Crystal & Symmetry & System & Theory & Result \\
\hline
antiperovskite SnCo3C & Pm-3m, No. 221 & +1.2% isotropic strain within the (001) plane & DFT-r2SCAN & magnetic moment per atom 0.6 μB per atom \\
Ba2LaAl3O9 & P-3m1 & - & PET-OMat-S (machine-learned potential) & lowest q = 0 optical phonon frequency ν_opt (minus sign if imaginary) 90.15 cm^-1 \\
manganese telluride (MnTe) & P63/mmc, No. 194 & -1.5% isotropic strain within the (0001) plane & AM05 & magnetic moment per atom 0.0 μB per atom \\
HfSeTe & P3m1, No. 156 & - & PBE+D3(BJ) & volume 27 A^3/atom \\
Mo2WTaSe8 & Cm, No. 8 & +1.5% [010] uniaxial strain & DFT (LDA) & volume 20 A^3/atom \\
PbV3O7 & P21/m & - & DFT-r2SCAN & magnetic moment per atom 0.3 μB per atom \\
CrTlSiO4 & P213, No. 198 & - & PBE+U & volume 18 A^3/atom \\
Ge2ZrTiO6 & P4mm, No. 99 & - & DFT-r2SCAN & enthalpy of formation -2.4 eV/atom \\
AlInSb2 & R3m, No. 160 & - & DFT-PBEsol & volume 32 A^3/atom \\
Ni2Fe & Cmmm, No. 65 & -0.75% isotropic strain within the (100) plane & DFT-PBE & electronic density of states near the Fermi level (within about 0.2 eV) 0.837 states/eV per atom; spin polarization P close to the Fermi level -62.49 %; maximum spin magnetic moment on a single atom 2.747 μ_B; E_strained − E_unstrained 1.104 meV atom⁻¹; average of the two in-plane principal stresses (tension taken as positive) -1.840 GPa \\
Al2CS & R3m, No. 160 & +0.5% [1-100] uniaxial strain & DFT-PBE & volume 16 A^3/atom \\
Al2SeS & P-6m2, No. 187 & -2.25% isotropic strain within the (0001) plane & r²SCAN+rVV10 & E_strained − E_unstrained 10.58 meV atom⁻¹; average of the two in-plane principal stresses (tension taken as positive) -3.293 GPa \\